Compound  Symmetry  Case  Method  Result
ordered Cd0.375Hg0.125Zn0.5S  Pm  Al incorporated on the Cd sublattice (site 3 of 3), 1 of 6 replaced  r²SCAN+D3(BJ)+SOC  ΔE_sub -0.28 eV
Au6Ca2Sb  P-3m1  (10-10) face, 22.0-Å-thick slab  GGA-PBEsol  specific surface energy 0.92 J/m2
NiCu3TeSe3  R3m  -  GGA-PBEsol  mean atomic volume 19.8 Å³/atom
FeSb2O6  P42/mnm  (100) surface, 4.7 Å film  LDA  magnetization M 0.47 μB per atom